crystal & symmetry & method & square-wire resistivity ρ (w = 8 nm, T = 300 K) [μΩ·cm] \\
\hline
Be$_2$Pt$_3$Sr & P6/mmm & DFT (PBEsol) & 6.7 \\
CaN$_3$Zr$_2$ & Immm & DFT (PBEsol) & 33.7 \\
CaRhN & P42/mmc & DFT (PBEsol) & 13.9 \\
PtSiTh & I4$_1$md & DFT (PBEsol) & 95.3 \\
Pd$_3$SrZn$_2$ & P6/mmm & DFT (PBEsol) & 8.9 \\
SiY$_2$Zn$_3$ & P3m1 & DFT (PBEsol) & 47.0 \\
Li2HgAl & F-43m & DFT (PBEsol) & 19.9 \\
D022 InPd$_3$ & - & DFT (PBEsol) & 16.3 \\
Cu$_4$KRbSi$_2$ & P$\bar{6}$m2 & DFT (PBEsol) & 19.8 \\
HfSiTe & P4/nmm & DFT (PBEsol) & 38.0 \\
Y2AsS & R-3m & DFT (PBEsol) & 37.6 \\
LiPtIn2 & Fm-3m & DFT (PBEsol) & 23.2 \\
LuCuZnIn & F-43m & DFT (PBEsol) & 20.8 \\
ReSiZr & P$\bar{6}$2m & DFT (PBEsol) & 36.8 \\
Pd2CdZn & P4/mmm & DFT (PBEsol) & 14.1 \\
ScCo2Si2 & I4/mmm & DFT (PBEsol) & 20.2 \\
ordered NiGa$_{0.5}$Al$_{0.5}$ & Fm$\bar{3}$m & DFT (PBEsol) & 18.4 \\
Ca$_2$H$_2$Tl$_2$Yb & I4/mmm & DFT (PBEsol) & 20.5 \\
AlRhTh & P$\bar{6}$2m & DFT (PBEsol) & 35.8 \\
BaAuGe & P-6m2 & DFT (PBEsol) & 70.4 \\
InNaPd$_4$Si & P4/mmm & DFT (PBEsol) & 14.5 \\
NaZn4Al & P-6m2 & DFT (PBEsol) & 19.1 \\
La2IrI & R-3m & DFT (PBEsol) & 69.2 \\
Rh$_2$SnTa & I4/mmm & DFT (PBEsol) & 71.2 \\
HfCuSn & P63mc & DFT (PBEsol) & 25.6 \\
Li3Ca4RhN4 & Cmmm & DFT (PBEsol) & 5.3 \\
HNb & I$\bar{4}$m2 & DFT (PBEsol) & 22.4 \\
Al$_2$Mg & I4/mmm & DFT (PBEsol) & 9.7 \\
CuGaPdRh & F$\bar{4}$3m & DFT (PBEsol) & 29.3 \\
Cd$_2$MgSc & Fm$\bar{3}$m & DFT (PBEsol) & 20.5 \\
BLi$_2$Pt$_2$ & Pbam & DFT (PBEsol) & 39.5 \\
B$_2$IrRh & P$\bar{6}$m2 & DFT (PBEsol) & 12.7 \\